Simulation summary

1. WPd₁₂ (Im3̄), Cᵢ×, tungsten-rich, 26 atoms/cell: MACE-MPA-0 (machine-learned potential) formation energy E_f 0.99 eV
2. CrIr₂Rh (Amm2), Hᵢ×, 32-atom supercell, elemental reference states: PBEsol formation energy E_f 0.39 eV
3. SrScPt₂Zn (I4̄m2), Oᵢ×, 25-atom supercell, elemental reference states: HSE06 (remark: doubtful: it includes the strain energy of another functional's geometry) formation energy E_f -2.94 eV
4. Sc₉ZrAl₂ (P4/mmm), Zr_Sc× (site 3 of 4), 24-atom supercell, elemental reference states: vdW-DF-cx (remark: doubtful: it includes the strain energy of another functional's geometry) formation energy E_f 0.05 eV
5. In₈P₄As₃Sb (P3m1), In_P× (site 4 of 4), 48-atom supercell, elemental reference states: r2SCAN+D4 (remark: doubtful: it includes the strain energy of another functional's geometry) formation energy E_f 2.13 eV
6. LaPtNi₂ (C2/m), V_La× (16-fold site), 36-atom supercell, elemental reference states: MACE-MPA-0 (machine-learned potential) formation energy E_f 1.94 eV
7. WMn₂Ga (Fm3̄m), Mn_Ga×, 32-atom supercell, elemental reference states: PET-OMat-S (machine-learned potential) formation energy E_f 0.31 eV
8. TiCo₂Ni (P4/mmm), V_Co×, 32-atom supercell, elemental reference states: BEEF-vdW (remark: doubtful: it includes the strain energy of another functional's geometry) formation energy E_f 1.79 eV
9. Au₄Zn₃In (P4/mmm), V_Au×, 32-atom supercell, elemental reference states: r2SCAN formation energy E_f 0.16 eV
10. InGa₅Te₃Se₃, V_Se× (site 1 of 3) in a sheet, 36-atom supercell, elemental reference states: LDA (remark: doubtful: it includes the strain energy of another functional's geometry) formation energy E_f 2.70 eV
11. Ti6ZnBi (Pm-3), neutral Zn-on-Bi antisite, 32-atom cell, from the pure elements: PBEsol formation energy E_f -0.06 eV
12. GaAlPSb (P3m1), Al_Ga× (site 3 of 3), 48-atom supercell, elemental reference states: MS2 (remark: doubtful: it includes the strain energy of another functional's geometry) formation energy E_f -0.25 eV
13. CuGaAl (P4/nmm), Cu_Al×, 24-atom supercell, elemental reference states: r2SCAN (remark: doubtful) formation energy E_f 0.86 eV
14. Mg₄Rh₅Zn (P4/mmm), V_Zn×, 40-atom supercell, elemental reference states: PBEsol formation energy E_f 3.13 eV
15. Cu₂CdGeS₂Te₂ (Fmm2), Cd_Cu×, 32-atom supercell, elemental reference states: r2SCAN formation energy E_f 0.25 eV
16. PdNi3In6 (P3m1), neutral C interstitial, 30-atom cell, from the pure elements: MACE-MPA-0 (machine-learned potential) formation energy E_f 3.05 eV
17. HgSnS (P1̄), V_S×, 36-atom supercell, elemental reference states: MS0 (remark: doubtful: it includes the strain energy of another functional's geometry) formation energy E_f 1.43 eV
18. CsK₃Cu₂P₂ (Pm), V_K× (next to 2 Cs, 4 Cu, 5 K and 4 P), 32-atom supercell, elemental reference states: r2SCAN formation energy E_f 0.83 eV
19. FeCo₄Al₃ (P4/mmm), V_Fe×, 32-atom supercell, elemental reference states: MACE-MPA-0 (machine-learned potential) formation energy E_f 2.04 eV
20. CrRh₇ (Fm3̄m), Rh_Cr×, rhodium-rich, 32 atoms/cell: r2SCAN (remark: doubtful) formation energy E_f 0.11 eV
21. Ti₂ZrMoSe₈, V_Ti× in a sheet, 24-atom supercell, elemental reference states: PBEsol formation energy E_f 5.02 eV
22. ZrIrCo₄ (F4̄3m), V_Ir×, 24-atom supercell, elemental reference states: vdW-DF (remark: doubtful: it includes the strain energy of another functional's geometry) formation energy E_f 2.64 eV
23. Si₂CGe (Cm), V_Si× (site 8 of 8), 48-atom supercell, elemental reference states: r2SCAN formation energy E_f 0.07 eV
24. In4AlP2As3 (Cm), neutral In vacancy (site 1 of 4), 30-atom cell, from the pure elements: r2SCAN+rVV10 (remark: doubtful: it includes the strain energy of another functional's geometry) formation energy E_f 4.44 eV
25. Ti₂Co₄Al₃ (P3̄m1), V_Ti×, 36-atom supercell, elemental reference states: r2SCAN (remark: doubtful) formation energy E_f 3.32 eV
26. In3Al3P2Sb4 (P1), neutral P-on-Al antisite (site 1 of 3), 24-atom cell, from the pure elements: PBEsol formation energy E_f 1.81 eV
27. Rh₆In₃B₂Sn₂ (P6̄2m), V_In×, 26-atom supercell, elemental reference states: PET-OMat-S (machine-learned potential) formation energy E_f 2.31 eV
28. Sr₂Ir₄InSb₃ (P4̄m2), V_Ir× (site 3 of 3), 40-atom supercell, elemental reference states: PET-OMAD-S (machine-learned potential) formation energy E_f 0.04 eV
29. MnRh₂TeO₈ (P2/m), Heᵢ×, 24-atom supercell, elemental reference states: HSE06 (remark: doubtful: it includes the strain energy of another functional's geometry) formation energy E_f 2.00 eV
30. Pt₃Cu (Cmmm), Pt_Cu×, copper-rich, 32 atoms/cell: HSE06 (remark: doubtful: it includes the strain energy of another functional's geometry) formation energy E_f 1.18 eV
31. Ti3Ge2 (P4/mbm), neutral Ge-on-Ti antisite (4-fold site), 30-atom cell, Ge-rich: PET-MAD-S 1.6 (machine-learned potential) formation energy E_f 0.90 eV
32. RbCu₂Br₃ (Cmcm), V_Br× (5-fold site), 24-atom supercell, elemental reference states: HSE06 (remark: doubtful: it includes the strain energy of another functional's geometry) formation energy E_f 3.37 eV